Compound & Space group & Method & Remark & ΔEf [eV atom⁻¹] \\
\hline
Cu1 In1 Se4 Sn1 & No. 82 & revTPSS & doubtful: it includes the strain energy of another functional's geometry & -0.36 \\
Cu2 Nb1 Ni2 Pt1 & No. 44 & SevenNet-0 (machine-learned potential) & - & -0.26 \\
ordered Ta0.5Nb0.5C & No. 160 & HSE06 & - & -0.73 \\
ordered Hf0.25Ti0.75As0.5P0.5 & No. 156 & PET-MAD-S 1.6 (machine-learned potential) & - & -1.27 \\